Simulation summary

LaTa2Al4 [I4/mmm] was studied in r2SCAN, where its density of states at the Fermi level with spin-orbit coupling equals 0.64 per eV per atom and its cohesive energy including spin-orbit coupling equals 5.10 eV per atom.
Ti6RuBi2 [P-62m] was studied in r2SCAN, where its density of states at the Fermi level with spin-orbit coupling equals 0.71 per eV per atom.